{"formula": "behierite (TaBO₄)", "xc": "r²SCAN", "largest phonon frequency in the Brillouin zone [1/cm]": 1166, "frequency of the uppermost LO branch as q → 0 [1/cm]": 1165, "arithmetic mean of the phonon frequencies [1/cm]": 545, "Debye temperature from the mean phonon frequency [K]": 1045, "largest gap in the phonon spectrum [1/cm]": 35, "ZPE [meV/atom]": 101.3}